First-principles data

Calculations on a neutral Ag-site vacancy (VAg) in AgSbF6 [Ia-3, cubic] (at the Ag-rich extreme) with r2SCAN yield a formation energy of the unrelaxed defect of 2.19 eV and a variation of the total magnetic moment of 1 μB.

With r2SCAN, we obtain for a neutral W-site vacancy (VW) in WAl4 [Cm, monoclinic] (W-rich growth, Wyckoff site 4b at x = 0.16, y = 0.36, z = 0.66) a formation energy of the unrelaxed defect of 2.49 eV and a variation of the total magnetic moment of 0.0 μB.

With r2SCAN, we obtain for a neutral Fe-site vacancy (VFe) in kagome Fe3Sn2 (at the Fe-rich extreme) a formation energy of the unrelaxed defect of 0.91 eV and a variation of the total magnetic moment of -1.6 μB.

With r2SCAN, we obtain for a neutral Ho-site vacancy (VHo) in LaHo3S6 [P2_1/m, monoclinic] (2e site (0.45, 0.25, 0.33), under Ho-rich conditions) a formation energy of the unrelaxed defect of 9.91 eV.